First-principles data

Formula & Case & Method & Result \\
\hline
the product complex of the gas-phase reaction Ta(N(CH3)2)5 + SiH3OH → Ta(N(CH3)2)4(OSiH3) + HN(CH3)2 & singlet; second reactant: a molecular model of a lone silanol, in its smallest model; surface modeled: silica & ωB97X-D3(BJ) & molar entropy at 298 K and 1 bar referenced to the isolated reactants -188.9 J/(mol K); Σq_Hirshfeld (atoms of reactant 1) 0.19 e \\
reactant complex of the gas-phase protolysis Ir(EtCp)(CO)2 + HCl → IrCl(CO)2 + EtCpH & singlet; EtCpH: 1-ethylcyclopentadiene & ωB97X-D3(BJ) & molar entropy at 298 K and 1 bar referenced to the isolated reactants -135.7 J/(mol K); Σq_Hirshfeld (atoms of reactant 1) 0.09 e \\
Ga(C2H5)3···O pre-reaction complex for gas-phase abstraction leading to Ga(C2H4)(C2H5)2 + OH & spin multiplicity 3 & ωB97X-D3(BJ) & molar entropy at 298 K and 1 bar referenced to the isolated reactants -103.6 J/(mol K); r(Ga–O) for the extra bond linking the two reactants 1.83 Å; Ga-O Mayer bond order (extra bond between the reactants) 1.01; Σq_Hirshfeld (atoms of reactant 1) 0.31 e; total spin population on the atoms of the first reactant 1.04 \\
the product complex of the gas-phase ligand exchange Nb((CH3)3CN)(N(CH3)2)3 + Al(CH3)2Cl → Nb((CH3)3CN)(N(CH3)2)2Cl + Al(N(CH3)2)(CH3)2 & singlet & ωB97X-D3(BJ) & molar entropy at 298 K and 1 bar referenced to the isolated reactants -236.0 J/(mol K); r(N–Al) for the extra bond linking the two reactants 1.94 Å; N-Al Mayer bond order (extra bond between the reactants) 0.56; Σq_Hirshfeld (atoms of reactant 1) 0.32 e \\
pre-reaction complex of the gas-phase protolysis WOF4 + CH3SH → WO(CH3S)F3 + HF & singlet state & ωB97X-D3(BJ) & molar entropy at 298 K and 1 bar referenced to the isolated reactants -149.6 J/(mol K); Σq_Hirshfeld (atoms of reactant 1) -0.23 e \\
reactant complex of the gas-phase reaction Al(CH3CH(CH3)O)(CH3)2 + SiCl(OSiH3)3 → Al(CH3CH(CH3)O)(CH3)Cl + Si(CH3)(OSiH3)3 & singlet; second reactant: a molecular model of a chloride; surface modeled: silica & ωB97X-D3(BJ) & molar entropy at 298 K and 1 bar referenced to the isolated reactants -238.9 J/(mol K); r(Al–O) for the extra bond linking the two reactants 1.89 Å; Al-O Mayer bond order (extra bond between the reactants) 0.55; r(O–Si) for the extra bond linking the two reactants 1.92 Å; O-Si Mayer bond order (extra bond between the reactants) 0.58; Σq_Hirshfeld (atoms of reactant 1) 0.05 e \\
ligand-exchange intermediate for NbHF4(g) + BH3(g) → NbH2F3(g) + BH2F(g) & S = 0, new bonds formed and old bonds not yet broken & ωB97X-D3(BJ) & molar entropy at 298 K and 1 bar referenced to the isolated reactants -148.9 J/(mol K); r(Nb–B) for the extra bond linking the two reactants 2.57 Å; Nb-B Mayer bond order (extra bond between the reactants) 0.24; Σq_Hirshfeld (atoms of reactant 1) 0.12 e \\
the product complex of the gas-phase ligand exchange Ti(CH3)CpCl2 + Al(CH3)3 → Ti(CH3)2CpCl + Al(CH3)2Cl & singlet & ωB97X-D3(BJ) & molar entropy at 298 K and 1 bar referenced to the isolated reactants -199.6 J/(mol K); r(Cl–Al) for the extra bond linking the two reactants 2.26 Å; Cl-Al Mayer bond order (extra bond between the reactants) 0.64; Σq_Hirshfeld (atoms of reactant 1) 0.11 e \\
the reactant complex of the gas-phase protolysis IrCl3 + N2H4 → Ir(NH2NH)Cl2 + HCl & triplet & ωB97X-D3(BJ) & molar entropy at 298 K and 1 bar referenced to the isolated reactants -167.1 J/(mol K); Σq_Hirshfeld (atoms of reactant 1) -0.35 e; total spin population on the atoms of the first reactant 1.94 \\
gas-phase pre-insertion complex of CoCl2 and SiCl2 leading to Co(SiCl3)Cl & S = 3/2 & ωB97X-D3(BJ) & molar entropy at 298 K and 1 bar referenced to the isolated reactants -163.5 J/(mol K); r(Co–Cl) for the extra bond linking the two reactants 2.39 Å; Co-Cl Mayer bond order (extra bond between the reactants) 0.45; Σq_Hirshfeld (atoms of reactant 1) -0.06 e; total spin population on the atoms of the first reactant 2.86 \\
product complex of the gas-phase protolysis Co(EtCp)2 + HCl → Co(EtCp)Cl + EtCpH & doublet; EtCpH: 1-ethylcyclopentadiene & ωB97X-D3(BJ) & molar entropy at 298 K and 1 bar referenced to the isolated reactants -133.8 J/(mol K); Σq_Hirshfeld (atoms of reactant 1) 0.24 e; total spin population on the atoms of the first reactant 0.97 \\
entrance-channel complex of the gas-phase Si(CH3)3(OCH3) + SiCl(OSiH3)3 → SiCl(CH3)3 + Si(OCH3)(OSiH3)3 reaction & singlet; second reactant: a molecular model of a chloride; surface modeled: silica & ωB97X-D3(BJ) & molar entropy at 298 K and 1 bar referenced to the isolated reactants -203.8 J/(mol K); Σq_Hirshfeld (atoms of reactant 1) 0.07 e \\